Simulation summary

Calculations on Nb₃Si₂ (110)/KMgF₃ (110) with r²SCAN+rVV10 (remark: this method failed a lab check: work of separation) yield an interfacial work of separation of 0.899 J m⁻².
With r²SCAN+rVV10, we obtain for Fm-3m Mg2Sn(111) on Fm-3m Rb2PtCl6(111), fit 2 an interfacial work of separation of 0.971 J m⁻², a shortest interatomic distance across the interface of 2.30 Å and an interface dipole Δ of -2.47 eV.
Calculations on PrOCl (001)/Ca₄Al₆O₁₃ (100) with r²SCAN+rVV10 yield an interfacial work of separation of 0.560 J m⁻², a shortest interatomic distance across the interface of 2.38 Å and an interface dipole Δ of 0.864 eV.
Calculations on AgAlSe₂ (101)/Cu₂O (110) with r²SCAN+rVV10 yield an interfacial work of separation of 0.923 J m⁻², a shortest interatomic distance across the interface of 1.79 Å and an interface dipole Δ of 0.101 eV.